Simulation summary

Crystal & Space group & Theory & Interband part of Im ε(ω) at a photon energy of 0.5 eV & Interband part of Im ε(ω) at a photon energy of 0.75 eV & Interband part of Im ε(ω) at a photon energy of 1 eV & Interband part of Im ε(ω) at a photon energy of 1.25 eV & Interband part of Im ε(ω) at a photon energy of 1.5 eV & Interband part of Im ε(ω) at a photon energy of 2 eV \\
\hline
Mg3Ni2PtIn3 & P-62m & r2SCAN & 73 & 56 & 49 & 34 & 19 & 19 \\
La6Ge2TeSe3 & C2/m & r2SCAN+rVV10 & 12 & 3.6 & 3.9 & 7.2 & 8.2 & 7.1 \\